First-principles data

monoclinic hafnium oxide (No. 14), hafnium-site osmium, charge +2, spin 1, about C1 symmetry, nucleus: O with 1 Os at 1.93 Å and 2 Hf at 2.17 to 2.19 Å, 1.93 Å from the atom with the most spin by DD-PBE0 on HSE06 geometries → isotropic ¹⁷O hyperfine coupling a -6.19 MHz, axial ¹⁷O hyperfine coupling b (A∥ = a + 2b) -10.9 MHz, quadrupole coupling eQVzz/h of ¹⁷O -6.00 MHz, net spin on the atom (in its Voronoi cell) 0.182 electrons
monoclinic ZrO2 (P21/c), Ca on Zr's site next to a vacancy of O, charge -1, spin 1/2, on the O site with 3 Zr at a mean 2.09 Å, about C1 symmetry, nucleus: O with 4 Zr at 2.10 to 2.27 Å, 4.97 Å from the atom with the most spin by DD-PBE0 on HSE06 geometries → isotropic ¹⁷O hyperfine coupling a -6.62 MHz, axial ¹⁷O hyperfine coupling b (A∥ = a + 2b) -1.32 MHz, quadrupole coupling eQVzz/h of ¹⁷O -0.75 MHz, net spin on the atom (in its Voronoi cell) 0.010 electrons
α-alumina (No. 167), complex formed by aluminum-site germanium and aluminum-site germanium, charge +1, spin 1/2, about C3 symmetry, nucleus: O with 4 Al at 1.85 to 1.97 Å, 4.19 Å from the atom with the most spin, mean of 3 alike by PBEsol on HSE06 geometries (remark: this charge is never the stable one) → isotropic ¹⁷O hyperfine coupling a -4.96 MHz, axial ¹⁷O hyperfine coupling b (A∥ = a + 2b) -0.64 MHz, quadrupole coupling eQVzz/h of ¹⁷O 2.09 MHz, net spin on the atom (in its Voronoi cell) 0.004 electrons